Compound, Symmetry, Case, Theory, Remark, Result
cation-ordered orthorhombic zinc titanium nitride, -, "In-for-Ti substitution, 1 out of 8", r2SCAN+D3(BJ)-ATM, -, net spin magnetic moment per cell 1 μ_B; maximum site-projected spin moment 0.111 μ_B
orthorhombic magnesium silicon nitride, "Pna2₁, orthorhombic", "Mn-for-Mg substitution, 1 out of 8", TPSS, -, net spin magnetic moment per cell 5 μ_B; maximum site-projected spin moment 4.223 μ_B
ordered Ga₀.₇₅Al₀.₂₅P₀.₅As₀.₅, "Cmm2, orthorhombic", "neutral antisite Al on the As sublattice, 32-site supercell", mBEEF, "doubtful: the moment doesn't fit the electron count, so bands are partly filled on this k-mesh", net spin magnetic moment per cell 1.232 μ_B; maximum site-projected spin moment 0.099 μ_B
Ag₂AlSbTe₄, "I4̄, tetragonal", "Zn-for-Ag substitution (site 2 of 2), 1 out of 10", SCAN+rVV10, "doubtful: the moment doesn't fit the electron count, so bands are partly filled on this k-mesh", net spin magnetic moment per cell 0.750 μ_B; maximum site-projected spin moment 0.037 μ_B
BrHN₂Sr₄, "R3̄m, rhombohedral", "neutral Sr monovacancy (3-fold site), 32-site supercell", LDA, -, net spin magnetic moment per cell 1.996 μ_B; maximum site-projected spin moment 0.375 μ_B
CdMg₂O₆Te, "R3, rhombohedral", "neutral Cd monovacancy, 40-site supercell", PBEsol, -, net spin magnetic moment per cell 2 μ_B; maximum site-projected spin moment 0.274 μ_B
ordered Cd₀.₅Hg₀.₅S, "R3̄m, rhombohedral", "Au-for-Hg substitution, 1 out of 7", LAK, doubtful, net spin magnetic moment per cell 0.333 μ_B; maximum site-projected spin moment 0.044 μ_B
Cr₃FeMn₂O₈, "R3̄m, rhombohedral", "neutral antisite Fe on the Cr sublattice, 28-site supercell", PBEsol, -, net spin magnetic moment per cell 10 μ_B; maximum site-projected spin moment 3.687 μ_B
M'-yttrium tantalate, "P2/c, monoclinic", "Mo-for-Ta substitution, 1 out of 4", r2SCAN+D3(BJ)-ATM, -, net spin magnetic moment per cell 1 μ_B
AsCrTe, "P2₁3, cubic", "neutral antisite As on the Cr sublattice, 24-site supercell", r2SCAN+rVV10, -, net spin magnetic moment per cell 21 μ_B; maximum site-projected spin moment 3.129 μ_B
FNaO₄PY, "C2/m, monoclinic", "Hf-for-Y substitution, 1 out of 4", PBEsol, -, net spin magnetic moment per cell 0.926 μ_B
Cu₃MnTe₄, "P4̄3m, cubic", "neutral antisite Mn on the Te sublattice, 32-site supercell", HSE06, -, net spin magnetic moment per cell 15.86 μ_B; maximum site-projected spin moment 4.540 μ_B
ordered Ga₀.₂₅Al₀.₇₅As, "P3m1, trigonal", "neutral antisite Ga on the As sublattice (site 7 of 8), 64-site supercell", HISS, doubtful, net spin magnetic moment per cell 0.500 μ_B; maximum site-projected spin moment 0.098 μ_B
rock-salt ZnO, Fm-3m, "Na substituting for Zn, 1 in 27", r2SCAN+rVV10, doubtful, net spin magnetic moment per cell 0.321 μ_B; maximum site-projected spin moment 0.013 μ_B
Al₂AsBP₂, "P3m1, trigonal", "Si-for-As substitution (next to 4 Al), 1 out of 8", SCAN+rVV10, "doubtful: the moment doesn't fit the electron count, so bands are partly filled on this k-mesh", net spin magnetic moment per cell 0.556 μ_B; maximum site-projected spin moment 0.101 μ_B
CsF₆Ni₂, "I4₁/amd, tetragonal", "neutral F monovacancy, 36-site supercell", HSE12s, -, net spin magnetic moment per cell 13 μ_B; maximum site-projected spin moment 1.730 μ_B